Calculations on a freestanding (011)-oriented ZrO2 thin film 8 cation layers thick, cut from the ferroelectric orthorhombic Pca2_1 phase (bulk P ∥ c, 1×2 cell, 1 × [F⁻(ads) on the +P face, substitutional F_O on the −P face] per 76 Å² cell) with r2SCAN+rVV10 (remark: not checked against measurements; includes the effect of the field from its faces' net charge; it may have no barrier to the lower form; only metastable) yield an excess stress per face along the cell's 5.27 Å edge (positive if tensile) of -0.48 N/m, an excess stress per face perpendicular to the cell's 5.27 Å edge (positive if tensile) of 3.23 N/m and a magnitude of the shear excess stress per face along the cell's 5.27 Å edge of 1.02 N/m.